Simulation summary

r²SCAN molecular dynamics run on GaP (space group #216), P PKA, bonded to 4 Ga, 144-atom cell at 0 K, kicked along [0.75 0.4 1], 54° from pointing at a bonded neighbour, on a line that passes 1.3 Å from the P atom 3.6 Å ahead finished: maximum kinetic energy of any atom other than the PKA at a recoil energy of 17.2 eV = 1.8 eV, maximum kinetic energy of any atom other than the PKA at a recoil energy of 18.8 eV = 1.4 eV, maximum kinetic energy of any atom other than the PKA at a recoil energy of 20.6 eV = 1.9 eV